Calculated properties

PW91 predicts that the (111) surface of cubic SrF2 in Fm-3m (10.1 Å film) (remark: doubtful: it includes the strain energy of another functional's geometry) has a surface energy of 0.35 J/m2. As measured, it has a surface energy of 0.356 J/m² (single crystal, (111) face, cleavage).
DFT (PBEsol) predicts that the rhombohedral InGaTe2 (11-20) surface in R-3m (film thickness 8.6 Å) (remark: doubtful: it includes the strain energy of another functional's geometry) has a surface energy of 0.47 J/m2.
DFT (PBEsol) gives the (11-20) surface of HfMoN2 in P-6m2 (5.9 Å film) a surface energy of 2.48 J/m2.
DFT (PBE) predicts that the (100) surface of Si2CGe in Pmn21 (6.8 Å film) (remark: doubtful: it includes the strain energy of another functional's geometry) has a surface energy of 1.09 J/m2.